{"formula": "H3O⁺-assisted cleavage of the Si–O bond by H3PO4 in water for the Si(OH)2F-OSiH3 cluster model of SiO2", "case": "3 further explicit waters, etchant at 1 mol/L, its parts already together, associative path", "xc": "r2SCAN-D4/SMD//B3LYP-D4", "remark": "this method missed its lab check; the change with temperature is unreliable", "log10 of the pseudo-first-order Eyring rate constant per bond in s⁻¹ at 80 °C and 1 mol/L preassociated etchant": 1.2, "log10 of the pseudo-first-order Eyring rate constant per bond in s⁻¹ at 160 °C and 1 mol/L preassociated etchant": 1.2}
{"formula": "the aqueous cleavage of the Sn-O bond of Sn(OH)3-OGa(OH)2(H2O) (a cluster model of an oxide of In, Ga, Zn or Sn, such as IGZO or ITO) by H3PO4", "case": "3 further explicit waters, etchant at 1 mol/L, a path on which the metal first binds the new group", "xc": "ωB97M-V/C-PCM//B3LYP-D4", "remark": "this method missed its lab check; the change with temperature is unreliable; a lower path may exist; the metal has fewer neighbors than in many solids, so may react far more easily than its film; the metal may hold too few waters; ωB97M-V's barriers on metals are below measured ones; forms with a further bridge, which can be much lower, were left out", "base-10 logarithm of the per-bond Eyring rate in s⁻¹ at 80 °C and an etchant concentration of 1 mol L⁻¹": -1.2, "base-10 logarithm of the per-bond Eyring rate in s⁻¹ at 160 °C and an etchant concentration of 1 mol L⁻¹": 1.2}